Calculated properties

CaV2O6 (C2/m) | PBEsol+U | theoretical bandgap 2.93 eV
CaAu4Sb2 (R-3m, rhombohedral) | HSE06 | frequency of the lowest Γ-point optical mode (negative values denote imaginary frequencies) -42.93 cm⁻¹
TiNi2Si2 (I4/mmm, tetragonal) | r²SCAN+rVV10 | atomic volume 12.6 Å^3/atom
NbMoN (P4/nmm, tetragonal), +2% biaxial strain parallel to (001) | MACE-MPA-0 (machine-learned potential) | E_strain 13.84 meV atom⁻¹ | average in-plane stress (tensile positive) 8.466 GPa